Calculated properties

crystal  space group  case  method  remark  result
Hf2S3Se  P-3m1  -  r2SCAN+D3(BJ)  -  ΔHf -1.81 eV atom⁻¹
RhB  P63/mmc  neutral Rh vacancy, 32-atom cell  LDA  -  average DOS within approximately ±0.4 eV of the Fermi level 0.189 states/eV per atom
CuP3O8  C2/m, No. 12  -  GGA-PBEsol  -  cell volume per atom 12.4 A^3/atom
dihafnium sulfide (Hf2S)  P6_3/mmc, No. 194  Cd-on-Hf substitution (CdHf), 1 in 16  HSE  -  average DOS within approximately ±0.4 eV of the Fermi level 0.225 states/eV per atom
WMoSTe3  Pm, No. 6  neutral Mo monovacancy (VMo) (8-fold site), 24-atom cell, from the pure elements  SG4  doubtful: it includes the strain energy of another functional's geometry  formation energy 2.70 eV
h-yttrium indate  -  -  r2SCAN+rVV10  -  ΔHf -2.92 eV atom⁻¹
Zn8S3Se4Te  P3m1, No. 156  In-on-Zn substitution (InZn) (site 2 of 8), 1 in 24  r²SCAN  -  cell length a 3.989 Å; unit-cell edge length c 26.27 Å; average distance from the dopant site to its 4 nearest neighbors 2.714 Å; volume change per atom 1.834 %
TiNbGe  P4/nmm, No. 129  (101) surface plane, 9.7 Å film  r²SCAN  -  average nearest-neighbour interatomic distance 2.607 Å; geometric slab thickness excluding atomic radii 8.485 Å; shortest interatomic distance 2.541 Å
Fe3B2  P4/mbm, No. 127  -  HSE  doubtful: it includes the strain energy of another functional's geometry  ΔHf -0.15 eV atom⁻¹
LaY2Fe9  R-3m  -  MACE-MPA-0 (machine-learned potential)  -  C44 50.95 GPa; frequency of the highest optical mode at Γ in the computed cell 214.4 cm⁻¹; Poisson's ratio (Voigt–Reuss–Hill average) 0.306; longitudinal acoustic velocity (polycrystalline average) 4.921 km/s; transverse elastic wave velocity in the polycrystal 2.601 km/s; Debye characteristic temperature from elastic data 343.7 K
ZnCdMnNbO6  P1, No. 1  -  r²SCAN  -  ΔHf -2.09 eV atom⁻¹
Ti4NbAl11  P4mm  Zr substituting for Nb, 1 in 4  MS1  doubtful: it includes the strain energy of another functional's geometry  substitution energy 0.05 eV